Computed values

GaN, defect pair of gallium-site magnesium and gallium-site magnesium, charge -1, spin 1/2, about Cs symmetry, nucleus: Ga with 4 N at 1.92 to 1.97 Å, 4.53 Å from the atom with the most spin, mean of 2 alike / HSE06 / nuclear quadrupole coupling constant (NQCC) of gallium-69: -8.45 MHz / electric field gradient asymmetry parameter: 0.53 / atomic spin population (Voronoi partitioning): 0.001 electrons / s-orbital spin population in the atom's PAW sphere: -0.001 electrons / PAW-sphere p spin population of the atom: 0.001 electrons / Nd↑ − Nd↓ in the atom's PAW sphere: 0.001 electrons
β-Ga₂O₃, gallium-site potassium, charge +2, spin 2, on the Ga site with 4 O at a mean 1.84 Å, about C1 symmetry, nucleus: Ga with 6 O at 1.87 to 2.10 Å, 5.26 Å from the atom with the most spin / HSE06 (remark: a lower, rearranged state exists; the ground state is unsure) / nuclear quadrupole coupling constant (NQCC) of gallium-69: -19.7 MHz / electric field gradient asymmetry parameter: 0.42 / atomic spin population (Voronoi partitioning): -0.008 electrons / s-orbital spin population in the atom's PAW sphere: -0.006 electrons / PAW-sphere p spin population of the atom: -0.008 electrons / Nd↑ − Nd↓ in the atom's PAW sphere: 0.003 electrons